First-principles data

## hydroxylated α-cristobalite SiO2(101) (single silanols, 4.9 OH/nm²), band of the symmetric Si-C stretch of CH3 bonded to Si (one mode per cell) at the reacting site after the step Hf-O-H* + SiMe3(NMe2) → Hf-O-SiMe3* + HNMe2 (earlier: HfCl4 binds at O-H and loses Cl as HCl, then H2O replaces the grafted group's Cl with OH, releasing HCl (three times)), 1.6 nm² cell
rev-vdW-DF2 results
remark: not checked against measurements; another conformer than in r2SCAN+rVV10; the product may have lower forms
IR intensity per cell with the field normal to the surface: 1.0 km/mol

## amorphous HfSiO4, reaction Si-O + CH3OH → Si-OCH3 + H-O of one molecule with one Si-O bond, at one 1.62 Å bond picked for a low transition state, with the attacked Si bonded to 4 O, and the leaving O to 1 Si and 2 Hf at angles of 93° and 171° to the bond
r²SCAN+rVV10 results
remark: barely checked against measurements; a learned potential made the glass; other bonds change too; probably about 0.2 eV too low, to judge by coupled cluster on molecules; the search is unsure in glasses with a metal; the highest of 2 saddles; the attacked bond doesn't fully break; a higher saddle may lie on the way
relative TS energy ΔETS (w.r.t. the gas-phase reactant and guest-free glass): 0.57 eV

## amorphous In-Ga mixed oxide with a molar In-to-Ga ratio of 2:1, Ga atom (bonded to 4 O; 3.08 Å from the defect) at interstitial H (charge +1; as a hydroxyl; nearest metals In at 2.4 Å, In at 2.4 Å, In at 3.0 Å, Ga at 3.1 Å and Ga at 3.1 Å)
r²SCAN results
remark: not checked against measurements; a learned potential made the glass; without the cell's charged background, about 0.2 eV higher per unit of positive charge; with the core hole its sign may differ
Ga 1s BE shift (initial state only) vs. mean Ga BE of the defect-free film: 0.16 eV
initial-state Ga 1s core-level binding energy shift relative to the same atom in the defect-free structure: -0.13 eV

## isolated Hf adatom on Rh(111) at an A step (square microfacet)
transition-state theory on RPBE with PBEsol's prefactor results
remark: the same calculation in r2SCAN+rVV10 missed its lab check on barriers
hop frequency per pathway for crossing the descending step at 25 °C: 0.00084 s⁻¹
hop frequency per pathway for crossing the descending step at 100 °C: 1.0 s⁻¹
hop frequency per pathway for crossing the descending step at 250 °C: 3200 s⁻¹
hop frequency per pathway for crossing the descending step at 400 °C: 280000 s⁻¹

## clean Ir(111), C atom (bonded to H, 2 C and Co; C-C 1.40 to 1.44 Å, C-Co 2.15 Å; one of 4 alike) of intact adsorbed CoCp2, coverage 0.98 per nm²
PBEsol ΔSCF on r²SCAN+rVV10 geometries results
remark: its lab check passed, but had no case like this; partly dissociated, with a bond stretched by over 18%; may be in another magnetic state
BE(C 1s) relative to the Fermi edge with single-line experimental calibration: 284.20 eV

## gaseous YH(NEtMe)2⁺, doublet, rearranged, cation of: bis(ethylmethylamido)hydridoyttrium
ωB97X-D3(BJ) results
shortest Y–H distance: 1.965 Å
shortest Y–N distance: 2.065 Å

## C-for-O substitution with extra H near the interface of a-SiO2 capping a-InGaZnO4 (model 2), 3.4 Å into the amorphous InGaZnO4 from interface 2
HISS results
remark: one site in one model; includes a wider rearrangement of the stack; an unsure charge correction; its depth differs with its charge; the passivant doesn't stay bonded at the defect; not checked against measurements
ΔE_pass relative to H2 molecules, EF at mid-gap of a-InGaZnO4 (negative = exothermic): -1.91 eV

## CH2C on Al-terminated Al3Ti(110) with 10.7 C atoms per nm² preadsorbed, 1.4 nm² cell
r²SCAN+rVV10//rev-vdW-DF2 results
remark: the same calculation in rev-vdW-DF2 missed its lab check on clean surfaces; the surface itself rearranges; the layer rearranges into a lower form than its reference; the layer has a lower arrangement that the search missed; may include a further rebuilding of the surface
formation energy referenced to gas-phase CH4 and H2: 1.70 eV

## Si, complex formed by a substitutional Te impurity and a substitutional Te impurity (TeSi–TeSi), net spin 0 μB at charge +2 and 1 μB at charge +1
r²SCAN results
remark: it has rearranged away from the named sites; depends on the cell's size; such energies were too low in their lab check
vertical optical emission energy, conduction band to defect, charge +2 before capture: 0.27 eV
vertical optical ionization energy, electron to the conduction band, initial charge state +1: 0.33 eV
Eem^vert (h⁺ capture, initial q = +1): 0.45 eV
vertical photoionization energy for hole emission from charge state +2: 0.50 eV

## o-HfO2 (Pca21), complex formed by a C dopant on an O site and a Ti dopant on a Hf site (CO–TiHf), charge -1, spin 1/2, on the O site with 3 Hf at a mean 2.10 Å, about C1 symmetry, nucleus: Hf with 6 O at 2.03 to 2.29 Å and 1 C at 2.25 Å, 2.25 Å from the atom with the most spin
r²SCAN on HSE06 geometries results
remark: this charge is never the stable one; the electron may be partly the host's own
local spin population from Voronoi analysis: 0.007 electrons

## F_O in a-Ga2O3, at an O site originally bonded to Ga at 1.79 Å, Ga at 1.86 Å, Ga at 1.98 Å
HSE06 results
remark: a learned potential made the glass; not checked against measurements; one site in one model
Fermi level, counted upwards from the conduction band minimum, at which the ion takes two electrons and parts into a neutral O vacancy and a distant ion (charge +1): -0.41 eV

## monoclinic ZrO2 (P21/c), F on O's site next to Nb on Zr's site, charge 0, spin 1, on the O site with 3 Zr at a mean 2.09 Å, about C1 symmetry, nucleus: O with 3 Zr at 2.13 to 2.25 Å and 1 Nb at 2.20 Å, 2.2 Å from the atom with the most spin
HSE06 results
¹⁷O principal hyperfine coupling constant (smallest in magnitude): 1.15 MHz
¹⁷O HFC principal value Aii (second largest in magnitude): -4.30 MHz
oxygen-17 hyperfine interaction tensor eigenvalue farthest from zero: 4.30 MHz
core correction A1c to the ¹⁷O Fermi-contact hyperfine coupling: 1.33 MHz

## HfO2 on (001)-oriented Si, Si dangling bond (backed by two Si and one O) (charge -1; 0.1 Å into the Si from the interface; nearest its centre are Si at 0.0 Å, O at 1.7 Å and Si at 2.4 Å) in a stack
PBEsol on HSE06 geometries results
remark: atoms' shifts narrowly missed their lab check; one small model of the interface
defect-induced Si 2p BE shift in the initial-state approximation (one atom, 0.0 Å from the defect center): -0.91 eV
defect-induced O 1s BE shift in the initial-state approximation (one atom, 1.7 Å from the defect center): -0.57 eV
defect-induced initial-state Si 2p binding-energy shift averaged over 2 atoms 2.4 Å from the defect center: -0.42 eV
defect-induced O 1s BE shift in the initial-state approximation (one atom, 3.2 Å from the defect center): -0.08 eV
defect-induced Si 2p BE shift in the initial-state approximation (one atom, 3.3 Å from the defect center): -0.29 eV
defect-induced O 1s BE shift in the initial-state approximation (one atom, 3.5 Å from the defect center): -0.05 eV

## gas-phase formation of Ti(CH3O)2F2 and HF from Ti(CH3O)F3 and CH3OH by protonolysis
CCSD(T)//ωB97X-D3(BJ) results
remark: the same calculation in ωB97M-V missed its lab check on transition metals' reaction enthalpies
reaction enthalpy ΔHr (298 K): 22.1 kJ/mol

## aqueous species Ca(C6H5O2)(H2O)5⁺, pentagonal bipyramidal, singlet, ligand bound by 1 phenolic O and 1 phenolic OH, protonated at coordinated phenolic O; ligand, in any protonation state: catecholate
B3LYP-D4/C-PCM with no outer waters results
highest harmonic frequency: 3859 cm-1

## H-terminated Ge(100)-(2×1) (one H per dimer atom), C atom (in C6H18N3Sn; bonded to 3 H and N; one of 6 alike) of the adsorbed product of the step Ge-H* + Sn(NMe2)4 → Ge-Sn(NMe2)3* + HNMe2, coverage 0.78 per nm²
HSE06 ΔSCF on r²SCAN+rVV10 geometries results
remark: not checked against measurements; the product may have lower forms
ΔEB(C 1s) vs. gas-phase Sn[N(CH3)2]4 (C bonded to 3 H and N): -1.20 eV

## clean Ru(0001), band of the rock of CH3 bonded to Al (the higher in wavenumber of 2 such; one mode per cell) at the reacting site after the step AlMe2(OiPr) → AlMe(OiPr)* + Me*, 1.0 nm² cell
r²SCAN+rVV10 results
remark: not checked against measurements; the product may have lower forms
IR intensity per cell with the field normal to the surface: 24 km/mol

## transfer of a cyclo[CCHCHCHCH] ligand from Ni(cyclo[CCHCHCHCH])(CH2CHCH2)* to the Al-terminated NiAl(100) surface, leaving Ni(CH2CHCH2)*
harmonic transition-state theory on RPBE//rev-vdW-DF2 results
remark: an adsorbate's ring lies on the surface, and has nearly left its metal; the saddle has no imaginary mode on a rigid slab; close to its periodic image, so may depend on the cell's size
base-10 logarithm of the forward reaction rate constant in s⁻¹ at 200 °C: 7.8
base-10 logarithm of the forward reaction rate constant in s⁻¹ at 300 °C: 8.8
base-10 logarithm of the forward reaction rate constant in s⁻¹ at 400 °C: 9.5

## bare β-Si3N4(0001), reaction ZrCl4 → ZrCl3* + Cl* (dissociative adsorption), 1.50 nm² cell
r²SCAN+rVV10 results
remark: not checked against measurements; other bonds change too
relative energy of the product (non-interacting reactants taken as zero): -5.95 eV

## clean NiSi(010) surface (indexed in Pnma with b as the shortest axis), surface Si atom (bonded to 3 Ni, and to N of the adsorbate; 0.3 Å above the adsorbate-free surface's top heavy atom) beside intact adsorbed Ta(NtBu)(NEt2)3, coverage 0.44 per nm²
r²SCAN+rVV10 results
remark: the thin slab distorts; the surface is metastable, as it has a lower form
smallest bond length d(Si–Ni): 2.37 Å
longest Si-Ni bond distance: 2.45 Å
length of the Si-N bond to the adsorbed species: 1.93 Å

## Si₂Ge-back-bonded Ge dangling bond near the interface of SiO2 with strain-free Si0.5Ge0.5(001), 1.4 Å into the Si0.5Ge0.5 from interface 1, total charge 0, reaction: Ge• + H2 → Ge-H + H
LC-ωPBE results
remark: one path at one site in one model; an end point may not be fully relaxed; the same calculation in HSE06 missed its lab check
energy of the separated products relative to the separated reactants: 1.29 eV

## *SiHI2 → *SiHI + *I on the Co/Si-terminated CoSi2(110) facet
rev-vdW-DF2 results
remark: not checked against measurements
reaction energy relative to isolated adsorbed species, without coadsorbate interactions: -0.24 eV

## gaseous Cr(CO)4(NH3)⁺, quartet, cation of: amminetetracarbonylchromium
ωB97M-V//ωB97X-D3(BJ) results
remark: a ground state's spin is unsure
doublet–quartet electronic energy gap (ED − EQ): 0.19 eV

## the aqueous cleavage of the Si-C bond of Si(OH)F2-CH3 (a cluster model of a low-k organosilicate) by OH⁻ with N(CH3)4⁺, 3 further explicit waters, etchant at 1 mol/L, its parts already together, associative path
LC-ωPBE-D3(BJ)/SMD//B3LYP-D4 results
remark: this method missed its lab check; the change with temperature is unreliable
decadic logarithm of the Eyring–Polanyi rate per bond in s⁻¹ at 80 °C with the pre-formed etchant complex at 1 mol dm⁻³: -8.8

## GaAs (gallium arsenide), interstitial P atom (P_i), charge -1
r²SCAN results
on-site force constant of P along the softest direction: 6.0 eV/Å²
middle eigenvalue of the on-site force-constant matrix of P: 12.2 eV/Å²
on-site spring constant k_max of phosphorus in the direction of greatest stiffness: 18.2 eV/Å²

## gaseous MoCl5(hmds), name: (bis(trimethylsilyl)amido)pentachloromolybdenum
PBE0-D3(BJ)//ωB97X-D3(BJ) results
remark: not checked against measurements
E(neutral) − E(anion) with both at the neutral equilibrium geometry: 3.53 eV
electron affinity (adiabatic): 4.14 eV
vertical electron detachment energy of the anion: 4.29 eV

## amorphous In-Ga-Zn-O (In:Ga:Zn = 1:4:1), O atom (bonded to 2 In and 1 Ga; 3.91 Å from the defect) at an O vacancy (charge 0; the missing O was bonded to 3 In and 1 Ga; nearest metals Ga at 1.6 Å, In at 1.8 Å, In at 2.6 Å, In at 2.7 Å and Ga at 3.2 Å)
r²SCAN results
remark: not checked against measurements; a learned potential made the glass; with the core hole its sign may differ
O 1s BE shift (initial state only) vs. mean O BE of the defect-free film: -0.51 eV
initial-state O 1s core-level binding energy shift relative to the same atom in the defect-free structure: 0.09 eV

## gas-phase dissociation RhCp(vtms)(CO)⁺ → RhCp(vtms)⁺ + CO, vtms: vinyltrimethylsilane
ωB97M-V//ωB97X-D3(BJ) results
remark: not checked against measurements
energy change on dissociation at 0 K: 1.06 eV

## amorphous In-Ga mixed oxide with a molar In-to-Ga ratio of 1:2, O atom (bonded to 2 In and 1 Ga; 3.74 Å from the defect) at an O vacancy holding two H (charge +2; as one H on metal and a hydroxyl; the missing O was bonded to 2 In and 1 Ga; nearest metals Ga at 1.9 Å, In at 2.3 Å, In at 2.4 Å, In at 3.4 Å and Ga at 3.5 Å)
r²SCAN results
remark: not checked against measurements; a learned potential made the glass; includes a lasting rearrangement of the glass; without the cell's charged background, about 0.2 eV higher per unit of positive charge; with the core hole its sign may differ
O 1s BE shift (initial state only) vs. mean O BE of the defect-free film: -0.55 eV
initial-state O 1s core-level binding energy shift relative to the same atom in the defect-free structure: -0.41 eV

## GaN (gallium nitride), complex formed by a Sn dopant on a Ga site and a N-site vacancy (SnGa–VN), in its lowest form at each charge
DD-r²SCAN results
remark: not checked against measurements
(+1/0) charge transition level above the VBM: 2.88 eV
pressure coefficient of ε(+1/0) − EV: -4 meV/GPa
d(EC − ET)/dp, +1/0 level: 42 meV/GPa

## homogeneous gas reaction in which WO(CH3)3Cl and Al(CH3)3 swap ligands to yield WO(CH3)4 and Al(CH3)2Cl
r²SCAN-D4//ωB97X-D3(BJ) results
remark: not checked against measurements
reaction enthalpy ΔHr (298 K): -1.4 kJ/mol

## amorphous In-Zn mixed oxide with a molar In-to-Zn ratio of 1:3, O atom (bonded to 3 In and 1 Zn; 3.70 Å from the defect) at an O vacancy (charge 0; the missing O was bonded to 2 In and 2 Zn; nearest metals In at 1.5 Å, In at 2.0 Å, Zn at 2.5 Å, Zn at 2.9 Å and Zn at 3.0 Å)
r²SCAN results
remark: not checked against measurements; a learned potential made the glass; includes a lasting rearrangement of the glass; with the core hole its sign may differ
O 1s BE shift (initial state only) vs. mean O BE of the defect-free film: -0.13 eV
initial-state O 1s core-level binding energy shift relative to the same atom in the defect-free structure: -0.06 eV